Computed values

| formula | space group | case | method | heat of solution of barium on the zirconium sublattice [eV] | heat of solution of barium on the zirconium sublattice at the solubility limit [eV] | relaxation volume of Ba on the Zr site [Å3] |
|---|---|---|---|---|---|---|
| Zr5BN4 | I4/m | dilute Ba solute | r2SCAN meta-GGA | 5.46 | 5.46 | 15.5 |
| Hf5ZrN6 | C2/m | dilute Ba solute | r2SCAN meta-GGA | 2.86 | 3.57 | 13.9 |